{"compound": "zinc atom in place of aluminum at the Σ5 [001](210) symmetric tilt grain boundary in L12 Al₃Sc", "system": "Al-site substitution, d = 2.2 Å from the GB plane, GB area per solute 1.12 nm²", "method": "r2SCAN", "remark": "not checked against measurements", "solute binding energy relative to a substitutional site in bulk Al₃Sc, negative if bound [eV]": -0.25}